First-principles data

Within PBEsol ΔSCF on HSE06 geometries, a Zn atom (bonded to 3 O at 1.97 to 2.06 Å and 1 Zn at 2.79 Å; 1.8 Å from the defect's centre; 5.6 Å into the amorphous InGaZn4O7 from the interface) at an O vacancy (charge 0; 5.5 Å into the amorphous InGaZn4O7 from the interface) in a stack of amorphous HfO2 film on amorphous InGaZn4O7 (remark: atoms' shifts narrowly missed their lab check; one small model of the interface) is found to have a Zn 2p core-level shift relative to the same atom in the defect-free structure of 0.09 eV, a Zn 2p ΔBE, initial-state part (with defect minus without, same atom) of 0.69 eV and a Zn 2p chemical shift due to final-state effects, relative to the same atom in the defect-free system of -0.60 eV.
Within LAK on r²SCAN geometries, an O atom (bonded to 4 In; 2.57 Å from the defect) at an O vacancy holding two H (charge 0; as two H on metals; the missing O was bonded to 4 In; nearest metals In at 1.9 Å, In at 2.1 Å, In at 2.4 Å, In at 2.6 Å and In at 3.4 Å) in amorphous InZnO_x (In/Zn = 2/1) (remark: such values missed their lab check; a learned potential made the glass) is found to have a ¹⁷O QCC (C_Q) of 1.80 MHz.
Re on the Ga site in zinc-blende GaP (N↑ − N↓ equivalent to 1 μB at q = +1 and 0 μB at q = 0) was studied in r2SCAN (remark: such energies were too low in their lab check), where its vertical emission energy for radiative capture of an electron by the defect in charge state +1 equals 1.59 eV, its vertical photoionization energy for electron emission from charge state 0 equals 1.75 eV, its classical (Franck-Condon) emission energy for radiative hole capture at charge 0 equals 0.10 eV and its vertical optical transition energy for hole ionization at q = +1 equals 0.26 eV.
An O atom (bonded to 3 In at 2.00 to 2.14 Å) in amorphous InGaZnO_x (In/Ga/Zn molar ratio 3/2/1) (defect-free, melt-quenched sample 6) was studied in r2SCAN (remark: such values missed their lab check; a learned potential made the glass), where its ¹⁷O QCC (C_Q) equals 3.53 MHz and its electric field gradient asymmetry parameter equals 0.66.
Within r2SCAN, an O atom (neighbours In at 2.14 Å (which has 6 O), In at 2.17 Å (5 O), In at 2.20 Å (6 O), In at 2.46 Å (6 O); 3.7 Å from the defect) at an O vacancy holding one H (charge -1; as H on metal; the missing O was bonded to 3 In; nearest metals In at 1.7 Å, In at 2.0 Å, In at 2.3 Å, In at 2.9 Å and Zn at 3.4 Å) in amorphous InZnO_x (In/Zn = 5/1) (remark: such values missed their lab check; a learned potential made the glass; the structure isn't a minimum in HSE06; it may ionize in a larger cell; metals trap two of the electrons, and in HSE06 such forms are almost never as stable as charge +1) is found to have a ¹⁷O QCC (C_Q) of 2.63 MHz and an electric field gradient asymmetry parameter of 0.43.
Within rev-vdW-DF2//r²SCAN+rVV10, the reaction Sn(dmae)3* + F* → Sn vacancy + SnF(dmae)3(g) (dmae = 2-dimethylaminoethoxide) at a top Sn atom (originally bonded to 5 O and 1 F) on fluorinated (110) surface of rutile SnO2 bearing 9.3 F atoms per nm² (1.29 nm² surface cell) (remark: not checked against measurements; a state may be metastable; crowded by its periodic images; sensitive to the slab's thickness) is found to have a desorption energy of the etching product of 3.41 eV.
Within r²SCAN ΔSCF on r²SCAN+rVV10 geometries, a surface Hf atom (bonded to 6 O, and to Se of the adsorbate; 1.8 Å below the adsorbate-free surface's top heavy atom) beside intact adsorbed H2Se on hydroxylated monoclinic HfO2(-111), with 2.3 terminal OH and 2.3 bridging OH per nm² (coverage 0.76 per nm²) (remark: its lab check passed, but had no case like this; its calibration, in a metal, may not carry over; at best metastable, as a reacted form is lower; less sure for a transition metal in a compound) is found to have a Hf 4f7/2 binding energy (referenced to the vacuum level of the adsorbate-free surface, calibrated to one measured line) of 21.46 eV.
the CH2NH* → CH2N* + H* step on a θ-CuAl2(101) slab with mixed Al/Cu termination was studied in rev-vdW-DF2 (remark: this method missed its lab check), where its E_a from the adsorbed reactant equals 1.23 eV and its transition-state energy referenced to the vapour-phase reactant equals -0.44 eV.
the reaction 2 AlH3(N(CH3)3)(g) + NiCp(NO)(g) → NiAl(s) + AlCp(g) + 2 N(CH3)3(g) + 1/2 H2(g) + NH3(g) + H2O(g) was studied in optB88-vdW//rev-vdW-DF2 (remark: this method missed its lab check, putting depositions too far uphill), where its electronic energy change of the reaction, ΔE equals -3.40 eV, its Gibbs reaction energy at 200 °C, all gases at 1 bar each equals -4.71 eV, its Gibbs reaction energy at 300 °C, all gases at 1 bar each equals -5.04 eV and its Gibbs reaction energy at 400 °C, all gases at 1 bar each equals -5.37 eV.
The band of the bend of OH bonded to Ga and In (the 3rd highest in wavenumber of 3 such; one mode per cell) at the reacting site after the step O-H* + O-SiH2(NEt2)* → (O)2SiH2* + HNEt2 (earlier: SiH2(NEt2)2 binds at O-H and loses NEt2 as HNEt2) on amorphous InGaZnO4 surface carrying 6.9 × 10¹⁴ OH/cm² (cell area 1.2 nm²) was studied in rev-vdW-DF2 (remark: such values missed their lab check in r2SCAN+rVV10; one small patch, and a learned potential made the glass; the product may have lower forms), where its harmonic frequency ω equals 821 cm⁻¹.
Within r²SCAN+rVV10, a C atom (bonded to H and 2 C; one of 4 alike) of intact adsorbed benzene on bare Ge(100), with buckled dimers (p(2×2)) (coverage 0.78 per nm²) is found to have a bonded C–H distance of 1.08 Å, a length of the shortest carbon–carbon bond of 1.34 Å, an upper end of the C–C bond-length range of 1.48 Å and a vertical offset Δz from the highest non-H atom of the pre-adsorption surface of 2.0 Å.
Within HSE06, single Cu adatom on a freestanding 1T-PtSe2 monolayer (remark: at one charge the adatom has sunk in, nearly as a split interstitial; such values missed their lab check) is found to have a (0/-1) charge transition level above the VBM of 1.64 eV, a (0/-1) charge transition level below the CBM of 0.34 eV and an ε(0/-1) − E_vac of -4.49 eV.
An O vacancy (charge 0; 6.5 Å into the amorphous InGa3Zn2O8 from the interface; nearest its centre are Zn at 1.5 Å, Ga at 1.6 Å and O at 2.3 Å) in a stack of amorphous Al2O3 on amorphous InGa3Zn2O8 was studied in PBEsol on HSE06 geometries (remark: atoms' shifts narrowly missed their lab check; one small model of the interface), where its initial-state Zn 2p binding energy shift due to the defect, for a single atom 1.5 Å from the defect centre equals 0.53 eV, its initial-state Ga 2p binding energy shift due to the defect, for a single atom 1.6 Å from the defect centre equals 0.30 eV, its initial-state O 1s binding energy shift due to the defect, for a single atom 2.3 Å from the defect centre equals 0.27 eV, its initial-state In 3d binding energy shift due to the defect, for a single atom 2.3 Å from the defect centre equals 0.29 eV, its initial-state O 1s binding energy shift due to the defect, for a single atom 2.6 Å from the defect centre equals 0.83 eV and its initial-state O 1s binding energy shift due to the defect, for a single atom 2.8 Å from the defect centre equals 0.14 eV.
Within r2SCAN, one carbon atom introduced into the amorphous Ta75Si25 structure (in one cell, at the highest saddle of the easiest endless path, with nearby atoms Si 1.95, Ta 2.04, Ta 2.06, Ta 2.16, Ta 2.46 Å away) (remark: a learned potential made the glass) is found to have a lowest of three C normal-mode frequencies (imaginary), host fixed of 88 cm⁻¹, a C vibrational frequency (host atoms fixed, middle of three modes) of 592 cm⁻¹ and an ω_max of the three C vibrational modes in the frozen-host approximation of 778 cm⁻¹.
wurtzite-type GaN with calcium substituted on 25% and germanium on 25% of the cation sites (zero stress, one Ga24Ca12Ge12N48 SQS supercell, best unconstrained minimum-energy path found for switching 48 f.u.) was studied in r2SCAN (remark: not checked against measurements), where its polarization switching barrier equals 60.7 meV per formula unit.
The etch step (*N)2(*NH)SiF + HF(g) + HF(g) → (*N)(*NH)SiF2 + *NH + HF(g) (HF breaking the Si-N back bond (to *N), with a second HF as the proton's relay) on Si3N4(0001) (β phase) covered by NH2 at 6.0 per nm² and NH at 6.0 per nm² (1.50 nm² surface cell) was studied in ωB97M-V//r²SCAN+rVV10 (remark: r2SCAN+rVV10 missed its lab check on barriers; a barrierless path may exist; a better way to the gas may need less; a higher saddle may lie on the way; the saddle covers only part of the step), where its overall activation energy with desorption included, taken as the largest climb from any state to a later one equals 1.55 eV.
Within HSE06, Tc on Si's site in zinc-blende SiGe (space group F-43m) (an ordered alloy, charge 0, spin 1/2, about D2d symmetry, nucleus: Ge with 4 Si at 2.40 to 2.41 Å, 6.06 Å from the atom with the most spin, mean of 8 alike) is found to have a N↑ − N↓ in the atom's Voronoi cell of -0.003 electrons and a net p-electron spin within the atom's projector augmented-wave sphere of -0.002 electrons.
Mode I cleavage on (111) in WSi2 (space group I4/mmm) (C11b-type, Si/Si cleavage, interplanar distance 0.37 Å at the cut) was studied in r2SCAN, where its normal traction T_n at rigid opening δ = 1.4 Å equals 20.8 GPa, its normal traction T_n at rigid opening δ = 1.9 Å equals 8.57 GPa, its normal traction T_n at rigid opening δ = 2.6 Å equals 2.70 GPa and its normal traction T_n at rigid opening δ = 3.6 Å equals 0.76 GPa.
Within r²SCAN ΔSCF on r²SCAN+rVV10 geometries, a C atom (in C3H9Si; bonded to 3 H and Si; one of 3 alike) of the adsorbed product of the step SiHMe3 → SiMe3* + H* on bare Al(111) (coverage 0.91 per nm²) (remark: its lab check passed, but had no case like this; the product may have lower forms) is found to have a BE(C 1s) relative to the Fermi edge with single-line experimental calibration of 283.99 eV.
Within HSE06 ΔSCF on r²SCAN+rVV10 geometries, an N atom (in C6H18N3Sn; bonded to 2 C and Sn; one of 3 alike) of the adsorbed product of the step N-H* + Sn(NMe2)4 → N-Sn(NMe2)3* + HNMe2 on (101) surface of α-cristobalite SiO2 with NH2 at a coverage of 4.9 nm⁻² (adsorbed at a surface density of 0.61 × 10¹⁴ per cm²) (remark: its lab check passed, but had no case like this; one of several forms of this termination; the surface is metastable, as it has a lower form; the product may have lower forms) is found to have a N 1s binding energy (referenced to the vacuum level of the adsorbate-free surface, calibrated to one measured line) of 402.57 eV.
A periodically ordered alloy containing 1 B_Al per 4 Al lattice sites in AlN (space group P63mc) (wurtzite structure, neutral Al3BN4 cell of symmetry Cm, B fills whole (0001) planes, in tension along [0001], other stresses relaxed) was studied in r2SCAN (remark: the cell distorts with no load, and only one orientation of that was followed; B has broken a bond, so the cell is no longer wurtzite), where its lateral strain in the [-12-10] direction at 1% elongation equals -0.2 %, its lateral strain in the [-12-10] direction at 2.5% elongation equals -0.4 %, its lateral strain in the [-12-10] direction at 5% elongation equals -0.7 %, its lateral strain in the [-12-10] direction at 7.5% elongation equals -0.9 %, its lateral strain in the [-12-10] direction at 10% elongation equals -1.0 % and its lateral strain in the [-12-10] direction at 12.5% elongation equals -1.2 %.
Within ωB97M-V//ωB97X-D3(BJ), the gas-phase dissociative ionization e⁻ + Ge(NMe2)3 → Ge(NMe2)2 + NMe2⁺ (rearranged) + 2 e⁻ (remark: not checked against measurements) is found to have a 0 K thermochemical threshold energy of 6.75 eV.
Within PBE0-D3(BJ) on r²SCAN+rVV10 geometries, the reaction Ga-O + HF → Ga-F + H-O of one molecule with one Ga-O bond in glassy Ga2O3 (one bond chosen as representative, 1.84 Å long, coordination 5 O at the attacked Ga and 3 Ga at the leaving O, angles to the bond at that O 99° and 129°) (remark: a learned potential made the glass; the attacked bond doesn't fully break) is found to have a computed electronic gap of the cell at k = 0 in the transition state (TS) of 4.33 eV and a computed Γ-point electronic gap of the cell in the reaction's final state of 4.41 eV.
The band of the bend of SiH bonded to Ge and two Si (2 modes per cell) at the reacting site after the step SiH3CH3(g) → SiH2CH3* + H* (at two bonded surface atoms (bare Ge and bare Ge)) on otherwise H-covered Si(110) (1.3 nm² cell) was studied in r²SCAN+rVV10 (remark: not checked against measurements; the product may have lower forms), where its I_IR per cell (E ⊥ surface) equals 1.6 km/mol.
the rock-salt phase of AlN containing 4.17 at.% Si (cation basis) and 4.17 at.% C (anion basis) (fully relaxed, single Al46Si2C2N46 SQS) was studied in r²SCAN+rVV10 (remark: this method missed its lab check), where its energy above the wurtzite phase equals 355.1 meV per formula unit.
Li on the W site in W2C (space group P-31m) was studied in RPBE on r²SCAN geometries (remark: not checked against measurements), where its heat of solution of lithium (references: bulk Li and bulk W) equals -0.13 eV.
Within r²SCAN+rVV10//rev-vdW-DF2, the splitting of surface-bound C2H6 into 2 surface-bound CH3 fragments on aluminum-terminated Ni2Al3(10-11) (remark: not checked against measurements) is found to have a ΔE_rxn (species adsorbed separately) of -0.96 eV.
Na/β-Mo2N(001) (single adatom, clean surface) was studied in r²SCAN+rVV10 (remark: this method missed its lab check on metal adatoms; the slab's magnetism may be an artefact), where its atomic adsorption energy with respect to the isolated atom (negative means binding) equals -1.633 eV.
polar orthorhombic (Pca21) HfO2 with In on 6.25% of the cation sites and compensating vacancies on 1.56% of the O sites (Hf30In2O63 SQS supercell, one configuration, matched to the polar phase's (111) plane at +2% biaxial strain, own lowest-energy orientation) was studied in PBEsol (remark: not checked against measurements), where its relative energy (polar Pca2_1 film = 0) equals 0.0 meV per formula unit.
Within harmonic transition-state theory on RPBE//rev-vdW-DF2, the reaction Ru(Me-amd)2(CO)2* → Ru(CH3NC(CH3)NCH2)(Me-amd)(CO)2* + H* on Ru(0001) precovered with 5.7 CO per nm² (1.59 nm² cell, Me-amd: N,N'-dimethylacetamidinate) (remark: may be too fast, as any rise to the separated fragments isn't counted) is found to have a log10(s_r) at 300 °C, with s_r the reactive sticking coefficient without blocking by the layer of -28.8.
Re on In's site in zinc-blende InP (space group F-43m) (charge 0) was studied in r2SCAN (remark: such values missed their lab check, which had only other elements; one k-point can split like atoms by about 0.3 eV), where its initial-state E_B(defective) − E_B(pristine) for P 2p, averaged over 4 atoms 2.3 Å from the defect center equals 0.20 eV, its initial-state E_B(defective) − E_B(pristine) for In 3d, averaged over 11 atoms 4.1 Å from the defect center equals -0.01 eV and its initial-state E_B(defective) − E_B(pristine) for P 2p, averaged over 4 atoms 4.9 Å from the defect center equals -0.05 eV.
Within PBEsol ΔSCF on r²SCAN+rVV10 geometries, a surface O atom (bonded to H and Zr, and to Si of the adsorbate; 0.1 Å above the adsorbate-free surface's top heavy atom) beside intact adsorbed SiH2I2 on hydroxylated monoclinic ZrO2 (-111) facet with 4.5 μ-OH groups per nm² (adsorbed at a surface density of 0.75 × 10¹⁴ per cm²) (remark: its lab check passed, but had no case like this; at best metastable, as a reacted form is lower; a bond of the surface opens) is found to have an O 1s binding energy (referenced to the vacuum level of the adsorbate-free surface, calibrated to one measured line) of 536.84 eV and an O 1s binding energy shift relative to the substrate peak of 2.01 eV.